First-principles data

Crystal	System	Theory	Remark	Result
OH-terminated amorphous SiO2 (4.1 OH nm⁻²)	reaction O-[C3H9Si]* + Hf(MeCp)2Me2 → O-Hf(MeCp)2Me* + [C3H9Si]Me (Hf(MeCp)2Me2 = dimethylbis(methylcyclopentadienyl)hafnium) at a full inhibitor layer of (dimethylamino)trimethylsilane (bound by SiMe3(NMe2) + H* → SiC3H9* + C2H7N; 2.8 per nm²), less one molecule per cell,, 1.45 nm² cell, gas at 10 Pa	transition-state theory on optB88-vdW//r2SCAN+rVV10	not checked against measurements; a higher saddle may lie on the way; from a constrained structure, not a true saddle; one patch of a glass that a learned potential made; the slab has a lower form; with estimated vibrations	log10(net TOF / s⁻¹) at 150 °C, without competing reactions -31.4; log10(net TOF / s⁻¹) at 250 °C, without competing reactions -25.8; log10(net TOF / s⁻¹) at 350 °C, without competing reactions -22.0
amorphous TiSi2O6	reaction Ti-O + H2O → Ti-OH + H-O of one molecule with one Ti-O bond, at one 1.75 Å bond picked for a low transition state, with the attacked Ti bonded to 4 O, and the leaving O to 2 Ti at an angle of 99° to the bond	r2SCAN+rVV10	a learned potential made the glass; other bonds change too; counted from a lower form of the glass	zero-point energy correction to the pre-reaction complex energy (relative to the free gas and the empty glass) 0.12 eV